Computed values

Crystal; Symmetry; Method; Formation enthalpy [eV/atom]
tetragonal CrMnRh₄Al₂; No. 123; OFR2; -0.63
tetragonal V₂Cr₃; No. 139; RPA@r2SCAN; -0.07
tetragonal YSc₂Au₃; No. 123; DFT-r2SCAN; -0.89
TiAgPtAl; I-4m2; SevenNet-0 (machine-learned potential); -0.61